{"compound": "CaBaLi₂Sb₂", "space_group": "P-3m1, trigonal", "method": "GGA-PBEsol", "theoretical band gap E_g [eV]": 0.22}
{"compound": "MoNbSi₂", "space_group": "P3m1, trigonal", "system": "constrained to the NbMoAs₂ lattice", "method": "HSE12s", "density of states within about 0.2 eV of the Fermi energy [states/eV per atom]": 0.385}
{"compound": "Mo₉W₂Nb", "space_group": "Immm, orthorhombic", "system": "+1.5% isotropic strain within the (010) plane", "method": "WC", "density of states within about 0.4 eV of the Fermi energy [states/eV per atom]": 0.598}
{"compound": "BeO", "space_group": "P42/mnm", "method": "HSE06+BSE", "exciton binding energy (lowest direct state) [eV]": 0.742, "refractive index at 589 nm including excitonic effects": 1.753, "expt.": "BeO (hexagonal, P63mc): refractive index 1.72 (at 589 nm); BeO (wurtzite, P63mc): exciton binding energy 175 meV"}
{"compound": "C2SbO3", "space_group": "C2/m", "method": "OFR2", "remark": "doubtful: it includes the strain energy of another functional's geometry", "E_form [eV per atom]": -0.82}
{"compound": "Al₃GaAs₃Sb", "space_group": "P3m1, trigonal", "method": "optB88-vdW", "E_form [eV per atom]": -0.44}
{"compound": "YCsSeTe", "space_group": "R3m, rhombohedral", "method": "PET-MAD-S 1.6 (machine-learned potential)", "remark": "without LO-TO splitting", "top zone-centre optical mode [cm^-1]": 194}
{"compound": "CdNa₂GeSe₄", "space_group": "I-42m, tetragonal", "method": "PET-OMat-S (machine-learned potential)", "remark": "without LO-TO splitting", "top zone-centre optical mode [cm^-1]": 263}